Simulation summary

PET-OMat-S (machine-learned potential) run on SbI4 [Imma] (remark: doubtful: it includes the strain energy of another functional's geometry) finished: formation energy = -0.3 eV atom⁻¹